{"compound": "intermetallic Mg4YCu2", "space_group": "#166", "system": "neutral yttrium-on-magnesium antisite (Y_Mg) (4-fold site), 28-atom cell", "method": "HSE", "density of states within about 0.4 eV of the Fermi level [states/eV per atom]": 0.391}
{"compound": "palladium gold antimonide (Pd3AuSb8)", "space_group": "#148", "method": "HSE", "density of states within about 0.4 eV of the Fermi level [states/eV per atom]": 0.284}
{"compound": "lanthanum rhodium phosphide (LaRhP)", "space_group": "#194", "system": "selenium substitutional on phosphorus (Se_P), 1 in 8", "method": "r²SCAN", "density of states within about 0.4 eV of the Fermi level [states/eV per atom]": 0.682}
{"compound": "intermetallic MgTiNi", "space_group": "#129", "system": "neutral magnesium-on-nickel antisite (Mg_Ni), 24-atom cell", "method": "GGA-PBEsol", "density of states within about 0.4 eV of the Fermi level [states/eV per atom]": 0.736}
{"compound": "chromium indium selenide (Cr2InSe4)", "space_group": "#141", "system": "aluminum substitutional on indium (Al_In), 1 in 4", "method": "HISS", "density of states within about 0.4 eV of the Fermi level [states/eV per atom]": 0.040, "spin polarisation near the Fermi level [%]": 93.82, "net spin moment of the cell [μB]": 28, "largest spin moment on one atom [μB]": 3.705}
{"compound": "body-centered cubic tungsten", "system": "tin substitutional (Sn_W), 1 in 54", "method": "r²SCAN", "remark": "doubtful", "density of states within about 0.4 eV of the Fermi level [states/eV per atom]": 0.466}
{"compound": "barium titanium indium oxide (Ba3Ti2InO9)", "space_group": "#164", "system": "neutral barium-site vacancy (V_Ba) (site 1 of 2), 30-atom cell", "method": "r²SCAN", "density of states within about 0.4 eV of the Fermi level [states/eV per atom]": 0.287, "spin polarisation near the Fermi level [%]": 21.04, "net spin moment of the cell [μB]": 2.003, "largest spin moment on one atom [μB]": 0.823}
{"compound": "intermetallic Pd3Ag", "space_group": "#65", "system": "zinc substitutional on palladium (Zn_Pd) (next to 4 Ag and 8 Pd), 1 in 27", "method": "r²SCAN", "density of states within about 0.4 eV of the Fermi level [states/eV per atom]": 0.926}
{"compound": "intermetallic Ta4Ir4Al7Pb", "space_group": "#42", "system": "close pair", "method": "r2SCAN+SOC", "density of states within about 0.4 eV of the Fermi level [states/eV per atom]": 0.325}
{"compound": "intermetallic TiPd6In", "space_group": "#123", "system": "vanadium substitutional on titanium, 1 in 4", "method": "GGA-PBEsol", "density of states within about 0.4 eV of the Fermi level [states/eV per atom]": 0.529}
{"compound": "BaIr2RhGa4", "space_group": "R-3m", "system": "Pt substituting for Ir, 1 in 8", "method": "HSE", "density of states within about 0.4 eV of the Fermi level [states/eV per atom]": 0.319}
{"compound": "Sc5Ge2Te2", "space_group": "#64", "system": "silicon substitutional on germanium (Si_Ge), 1 in 8", "method": "GGA-PBEsol", "density of states within about 0.4 eV of the Fermi level [states/eV per atom]": 0.806}